Task: estimate the r2SCAN with semicore states result for an O atom (bonded to 2 Ga and 1 Zn at 1.83 to 1.94 Å) in low-density a-InGaZnO4 (ρ = 5.53 g/cm³) (quenched sample no. 1, free of defects) (remark: such values missed their lab check; a learned potential made the glass).
Answer: ¹⁷O QCC (C_Q) 5.01 MHz

Task: estimate the dielectric-dependent range-separated hybrid r2SCAN result for Mo on Zr's site in free-standing monolayer 1T-ZrSe2 (remark: such values missed their lab check).
Answer: (0/−) thermodynamic transition level above the valence band edge 0.60 eV, (0/−) thermodynamic transition level below the conduction band edge 1.22 eV and (0/-1) charge transition level relative to the vacuum level -5.89 eV

Q: What does r2SCAN-D4//ωB97X-D3(BJ) give for gaseous MoCl3Br2 (name: dibromotrichloromolybdenum) (remark: not checked against measurements; a ground state's spin is unsure)?
A: The adiabatic ionization energy (AIE) is 8.70 eV.

Task: estimate the r2SCAN + Boltzmann transport with a constant relaxation time result for YMgTl (P-62m) (crystal structure from r2SCAN) (remark: this method missed its lab check on Hall coefficients for a constant mean free path; the mean Hall coefficient's sign depends on the scattering that is assumed; so anisotropic that a polycrystal's value can lie far from the mean).
Answer: low-field Hall coefficient R0 for H ∥ a at T = 295 K -31.8 ×10⁻¹⁰ m³/C, low-field ordinary RH (295 K, H ∥ c) 290 ×10⁻¹⁰ m³/C and orientationally averaged weak-field ordinary Hall coefficient at 295 K 75.6 ×10⁻¹⁰ m³/C

Q: What does binary-encounter-Bethe (BEB) theory on Hartree-Fock orbitals with an ωB97M-V threshold give for gaseous SnH(NH2) (name: amidohydridotin) (remark: not checked against measurements)?
A: The kiz (Maxwellian, Te = 2 eV) is 5.1e-16 m³/s, the kiz (Maxwellian, Te = 3 eV) is 3.2e-15 m³/s, the kiz (Maxwellian, Te = 5 eV) is 1.6e-14 m³/s and the kiz (Maxwellian, Te = 10 eV) is 6.7e-14 m³/s.

Task: estimate the r2SCAN-D4//ωB97X-D3(BJ) result for dissociative ionization of gas-phase AsOI2 by electron impact to give AsI2⁺ + O + 2e⁻ (remark: not checked against measurements).
Answer: thermochemical onset at 0 K 11.68 eV

Task: estimate the PBEsol ΔSCF on r2SCAN+rVV10 geometries result for an O atom (in CH3O3S; bonded to S) of reacted MeSO3H (split into CH3O3S (on Hf) and H (on O)) on a-HfO2 (6.7 OH/nm²) (adsorbed at an areal density of 0.84/nm²) (remark: its lab check passed, but had no case like this; one small patch, and a learned potential made the glass; other products may be lower).
Answer: O 1s XPS peak position on a binding-energy scale zeroed at the adsorbate-free surface's vacuum level and calibrated with one measured line 536.23 eV and ΔBE(O 1s) vs. the substrate peak 1.72 eV

Task: estimate the B2GP-PLYP-D3(BJ)//ωB97X-D3(BJ) result for gaseous MoCp2(OMe) (name: bis(cyclopentadienyl)(methoxo)molybdenum) (remark: not checked against measurements).
Answer: ionisation energy (vertical) 6.08 eV, adiabatic ionization energy (AIE) 5.30 eV, vertical EA 0.57 eV, EA_adiab 0.95 eV and vertical detachment energy of the anion 1.16 eV

Task: estimate the rev-vdW-DF2//r2SCAN+rVV10 result for the reaction SiH3CH3(g) → SiH2CH3* + H* (dissociative adsorption; SiH2CH3 goes to the Sn atom and H to the Ge atom) at neighbouring atoms of two dimers in one row (bare Ge and bare Sn) on clean Ge(001) 2×1 (surface cell area 2.56 nm²) (remark: not checked against measurements).
Answer: adsorption energy before reaction (negative if bound) -0.37 eV and reaction energy from separated reactants to product -0.72 eV

Q: What does DFT-r2SCAN give for silicon on the scandium site in ScSi (Cmcm)?
A: The ΔV_rel, 96-site supercell is 0.0 Å^3 and the Bader charge of the Si antisite atom is -0.47 e.

Task: estimate the ωB97M-V with measured sublimation enthalpies result for the reaction Ir(CH2CHCHCH2)Cp(g) + 47/4 O2(g) → Ir(s) + 9 CO2(g) + 11/2 H2O(g) (remark: this method missed its lab check).
Answer: enthalpy of reaction at 298 K -52.11 eV

Q: What does DFT-r2SCAN give for an O atom (bonded to 2 Ga and 1 Zn; 3.41 Å from the defect) at an O vacancy holding one H (charge +1; as H on metal; the missing O was bonded to 2 Ga and 2 Zn; nearest metals Zn at 1.6 Å, Zn at 1.9 Å, Ga at 3.1 Å, Zn at 3.1 Å and Ga at 3.2 Å) in amorphous gallium zinc oxide with an atomic Ga:Zn ratio of 1:1 (remark: such values missed their lab check; a learned potential made the glass; includes a lasting rearrangement of the glass)?
A: The ¹⁷O QCC (C_Q) is 5.14 MHz and the asymmetry parameter of the nuclear quadrupole interaction is 0.38.